| crystal | symmetry | system | method | strain energy [meV/atom] | avg. in-plane stress (+ = tension) [GPa] |
|---|---|---|---|---|---|
| zinc-blende InSb | F-43m | +4.5% biaxial strain in the (111) plane, other dimensions held | TPSS | 34.80 | 3.399 |